When rhombohedral BaSnF₆ [R-3m] (-2% uniaxial strain along [11-20]) is calculated with GGA-PBEsol, the lowest zone-centre optic mode frequency (negative when imaginary) is -46.93 cm⁻¹, the ⟨ε∞⟩ is 2.439 and the polarization-averaged long-wavelength refractive index is 1.562.